{"formula": "ordered CdSe0.75S0.25", "sg": "P-43m, cubic", "xc": "DFT (LDA)", "remark": "doubtful: it includes the strain energy of another functional's geometry", "alloy formation enthalpy from the F-43m parent compounds CdS and CdSe [meV per atom]": 4.163}